TiNb2Si2 (P4/mbm) by PET-MAD-S 1.6 (machine-learned potential) => average volume per atom 15.6 Å³/atom
Ba3Hf2O7 (I4/mmm) by r²SCAN => enthalpy of formation -3.52 eV atom⁻¹
Sn₃S₄Se₂ (Cm, monoclinic) by PET-OMAD-S+D3(BJ) (machine-learned potential) => enthalpy of formation -0.51 eV atom⁻¹
PtGe₂ (Pnnm, orthorhombic), +2% biaxial strain in the (001) plane by r²SCAN => maximum first-shell Ge–neighbour separation r_max 2.577 angstrom, εzz (z normal to the (001) plane) -2.141 %
BaCaBiTaO₆ (R3, rhombohedral) by r2SCAN+D3(BJ) => enthalpy of formation -2.79 eV atom⁻¹
NaVOBr₃Cl (P1, triclinic) by r2SCAN+rVV10 => average volume per atom 23.2 Å³/atom
Ti3Cu2 (I4/mmm), at 4 GPa by r²SCAN (remark: without LO-TO splitting) => highest Γ-point phonon frequency 308 cm-1
V₄Pt (C2/m, monoclinic) by r2SCAN+rVV10 => density of states within about 0.2 eV of the Fermi energy 1.019 states/eV per atom
Al2BAs3 (I-4m2), -0.75% biaxial strain in the (001) plane by PET-OMAD-S+D3(BJ) (machine-learned potential) => ΔE vs. the undeformed cell 0.913 meV atom⁻¹, average in-plane stress (tensile positive) -1.038 GPa
Ni₅Al (Cmmm, orthorhombic), -4.5% uniaxial strain along [001], other dimensions held by EAM (force field) (remark: without LO-TO splitting) => highest Γ-point phonon frequency 397 cm-1
Mg₃BN₃ (P4/mmm, tetragonal) by r²SCAN => lowest zone-center optical phonon frequency (negative if imaginary) 152.3 cm-1, direction-averaged lattice contribution to the thermal conductivity at 300 K 17.38 W m⁻¹ K⁻¹, κph(300 K) perpendicular to the c axis 19.45 W m⁻¹ K⁻¹, lattice thermal conductivity parallel to c (300 K) 13.22 W m⁻¹ K⁻¹, mean phonon thermal conductivity κph at 300 K, excluding phonon-isotope scattering 17.91 W m⁻¹ K⁻¹
CaNi₃ZnAl (P2/m, monoclinic) by LDA => density of states within about 0.2 eV of the Fermi energy 0.546 states/eV per atom
Cr₂PtAu₅ (I4/mmm, tetragonal) by PBEsol+DMFT => long-time d-shell moment in the paramagnet (maximum over sites) 4.449 Bohr magnetons, largest instantaneous d-shell magnetic moment 4.516 Bohr magnetons
CdRhNiIn (F4̄3m, cubic) by rSCAN => density of states within about 0.2 eV of the Fermi energy 0.590 states/eV per atom, mean magnitude of the group velocity on the Fermi surface 4.714 10⁵ m/s
LuMgNO (P4/mmm), +2% biaxial strain in the (110) plane by GGA-PBEsol (remark: doubtful) => mean high-frequency relative permittivity 7.332, polarization-averaged long-wavelength refractive index 2.708
RbFeO₆Cl (P312, trigonal) by HSE06+BSE => electron–hole binding energy of the lowest direct excitonic state 1.773 eV, E_opt (first bright exciton) 2.458 eV
Ta₂CrCo (Fm3̄m, cubic) by r²SCAN => lowest zone-center optical phonon frequency (negative if imaginary) 161.5 cm-1
Nb₂CuC (R3̄m, rhombohedral) by optB88-vdW => enthalpy of formation -0.29 eV atom⁻¹
Cu₂GaBSe₄ (I4̄, tetragonal) by r2SCAN+SOC => hole effective mass (harmonic mean over directions) 0.359 m₀
VRh₂Ga (P4/mmm, tetragonal) by r²SCAN => basal-plane ρλ 8.495 10⁻¹⁶ Ω m², ρλ along the c-axis 8.000 10⁻¹⁶ Ω m²
ZrPtSi (Pnma, orthorhombic) by OFR2 (remark: doubtful: it includes the strain energy of another functional's geometry) => enthalpy of formation -1.18 eV atom⁻¹
Sc₂Al₃N₅ (Imm2, orthorhombic) by GGA-PBEsol (remark: doubtful) => CBM effective mass 0.81 m₀
Rb7LiO4 (P-43m) by r²SCAN => CBM effective mass 0.38 m₀
Cs₃SeO₄H (P4̄3m, cubic) by MACE-MPA-0 (machine-learned potential) => enthalpy of formation -1.24 eV atom⁻¹